Compound, Space group, Method, Lowest optical phonon at the zone centre (negative if imaginary) [cm⁻¹]
β-InSe, -, r2SCAN+rVV10, 17.95
Ba2SbI, P4/mmm, DFT-PBE, 34.89